Y5Ru3 (I4/mcm) / DFT (r2SCAN) / avg. Bader charge (Y): 1.38 e / avg. Bader charge (Ru): -2.30 e